tetragonal Al<sub>2</sub>Ru (I4/mmm) was studied in PBEsol, where its average volume per atom equals 13.7 A^3/atom.
Ba4RhAsBrCl (P2/m) was studied in PBEsol, where its v<sub>t</sub> (polycrystal) equals 1.781 km/s and its Debye temperature from elastic constants equals 181.8 K.
Cd5S4Te (P3m1) was studied in Stillinger-Weber (force field), where its lowest ω<sub>opt</sub>(Γ) (< 0 if imaginary) equals 23.77 cm⁻¹.
Within r²SCAN+SOC, orthorhombic Ag<sub>3</sub>Pt<sub>2</sub>Y (Imm2) is found to have a heat of formation of -0.48 eV atom⁻¹.
Within PBEsol, orthorhombic ordered Ge<sub>0.8</sub>Sn<sub>0.2</sub>Te (Immm) is found to have a heat of formation of -0.12 eV atom⁻¹.
Within HSE06, CdHg2Zn2Te5 (R3m) is found to have a computed minimum direct band gap of 0.878 eV.
tetragonal BeLiSb (P4/nmm) was studied in PBEsol+SOC, where its density of states within about 0.2 eV of the Fermi energy equals 0.273 states/eV per atom.
Within PBEsol, rhombohedral ZnHg<sub>3</sub>STe<sub>3</sub> (R3m) is found to have an average volume per atom of 30.3 A^3/atom.
Within HSE06, rhombohedral BiFeLa<sub>3</sub> (R3m) ((0001) biaxial strain, ε = -2%) is found to have a density of states within about 0.2 eV of the Fermi energy of 0.692 states/eV per atom, an elastic strain energy of 8.441 meV/atom and a mean in-plane stress σ<sub>∥</sub> (positive = tensile) of -2.402 GPa.
Within PBEsol, Rb2SBr6 (Fm-3m) is found to have a Voigt-Reuss-Hill Poisson ratio ν<sub>VRH</sub> of 0.277, a longitudinal wave speed c<sub>L</sub> in a polycrystal of 2.423 km/s, a v<sub>t</sub> (polycrystal) of 1.347 km/s and a Debye temperature from elastic constants of 142.8 K.
Within AM05, orthorhombic ZrSi<sub>2</sub>C<sub>3</sub> (Imm2) (under uniaxial strain of -1.5% in the [010] direction) is found to have an elastic strain energy of 1.673 meV/atom and a longitudinal stress in uniaxial tension (+) or compression (−) of -2.866 GPa.
cubic RhSi<sub>2</sub> (Fm-3m) was studied in r²SCAN (remark: doubtful: two programs disagree under PBEsol), where its electron-phonon coupling constant λ equals 0.925.
Within PBEsol+DMFT, hexagonal SnInNi<sub>2</sub> (P6<sub>3</sub>/mmc) is found to have a max. long-lived d moment (PM state) of 0.009 Bohr magnetons, an instantaneous d-shell moment (maximum over sites) of 0.947 Bohr magnetons and a quasiparticle mass enhancement of 1.224.
Within rev-vdW-DF2, tetragonal TlRb<sub>3</sub>Cl<sub>4</sub> (I4/mmm) ((100) biaxial strain, ε = -1.5%) is found to have an elastic strain energy of 2.580 meV/atom and a mean in-plane stress σ<sub>∥</sub> (positive = tensile) of -0.818 GPa.
orthorhombic Be<sub>3</sub>MgS<sub>2</sub>Te<sub>2</sub> (Amm2) was studied in PBEsol (remark: doubtful), where its mean clamped-ion dielectric constant equals 6.448 and its directionally averaged long-wavelength refractive index equals 2.539.
SnGe2SiO8 (Immm) was studied in HSE06, where its computed VBM–CBM gap equals 4.01 eV.
monoclinic ScTeSe (Cm) was studied in PET-MAD-S 1.6 (machine-learned potential), where its Voigt–Reuss–Hill shear modulus equals 21.76 GPa, its modulus of elasticity (Hill average) equals 57.20 GPa, its Voigt-Reuss-Hill Poisson ratio ν<sub>VRH</sub> equals 0.314, its longitudinal wave speed c<sub>L</sub> in a polycrystal equals 3.754 km/s, its v<sub>t</sub> (polycrystal) equals 1.953 km/s and its Debye temperature from elastic constants equals 224.3 K.
tetragonal AlGa<sub>2</sub>InAs<sub>4</sub> (P-4m2) was studied in HSE06, where its computed VBM–CBM gap equals 1.27 eV.
rhombohedral ordered Cd<sub>0.4</sub>Zn<sub>0.6</sub>S (R3m) was studied in PBEsol, where its computed minimum direct band gap equals 1.304 eV.
cubic AuSr<sub>2</sub>P (Fm-3m) was studied in LDA, where its average volume per atom equals 24.4 A^3/atom.
Within rev-vdW-DF2, orthorhombic CaSeS (Cmcm) is found to have a heat of formation of -1.33 eV atom⁻¹.
Within LDA, trigonal In<sub>4</sub>NAs<sub>3</sub> (P3m1) (under an applied pressure of 3 GPa) is found to have a computed VBM–CBM gap of 0.00 eV.
Within HSE06, rhombohedral Al<sub>3</sub>B<sub>2</sub>NP<sub>4</sub> (R3m) (with the lattice vectors of Ga<sub>3</sub>B<sub>2</sub>NP<sub>4</sub>) is found to have a computed minimum direct band gap of 0.875 eV.
Within HSE06, InGa3P2As2 (P-4m2) (remark: doubtful: it includes the strain energy of another functional's geometry) is found to have a heat of formation of -0.43 eV atom⁻¹.